Calculated properties

DFT (r2SCAN) predicts that cubic Sr6Mg23 in No. 225 has a bulk elastic modulus of 30 GPa.

r2SCAN+rVV10 gives C23H28N2O5 in C2 a conduction-band effective mass along b of 0.92 m₀, a conduction-band effective mass along a of 1.7 m₀ and a conduction-band effective mass normal to the (001) plane of 47 m₀.

DFT (r2SCAN) predicts that orthorhombic MgZn in No. 62 has a cell volume per atom of 17.7 Å3/atom.

r2SCAN+rVV10 predicts that trigonal Ce2TeS2 in No. 164 has a hull distance of 0.0 meV/atom, a cohesive energy of 5.67 eV atom⁻¹, a density of 5.37 g/cm3 and a formation energy with SOC of -2.194 eV atom⁻¹.

DFT (r2SCAN) predicts that tetragonal V5Mo2Al in No. 139 has a cell volume per atom of 14.0 Å3/atom.

DFT (r2SCAN) predicts that tetragonal LaGa2Al2 in No. 129 has an interband imaginary permittivity ε″ at 3 eV of 21 and an interband imaginary permittivity ε″ at 5 eV of 6.4.

DFT (r2SCAN) gives tetragonal Ca2Cu4GaSi3 in No. 115 an electronic density of states at the Fermi level N(EF) of 0.36 per eV per atom.

DFT (r2SCAN) predicts that orthorhombic Y4Ge7 in No. 20 has a bulk elastic modulus of 79 GPa.